r2SCAN run on ZrRhZnIn (F-43m) finished: dip position in the reflection spectrum = 410 nm, reflectivity at the bottom of the spectral dip = 46 %